{"compound": "PtNiAl2", "space_group": "Fm-3m", "system": "(110) surface, 10.5 Å film", "method": "HSE06", "density of states within about 0.2 eV of the Fermi level [states/eV per atom]": 0.338}
{"compound": "strontium gold germanide SrAu6Ge", "space_group": "R-3m, rhombohedral", "system": "(11-20)-oriented surface, 6.9 Å film", "method": "PBEsol", "work function [eV]": 4.63}
{"compound": "zirconium titanium nitride ZrTi6N7", "space_group": "R-3m, rhombohedral", "system": "F at the N position (site 1 of 4), 4.76% F", "method": "SOGGA", "density of states within about 0.4 eV of the Fermi level [states/eV per atom]": 0.399}
{"compound": "Hf2Zn3Al3 intermetallic", "space_group": "Pmmm, orthorhombic", "system": "Ni at the Zn position (next to 4 Al, 4 Hf and 4 Zn), 1 in 12", "method": "HSE06", "remark": "doubtful: the average over energy may be far from the value at the Fermi level itself, and can even change the other way", "density of states within about 0.4 eV of the Fermi level [states/eV per atom]": 0.243}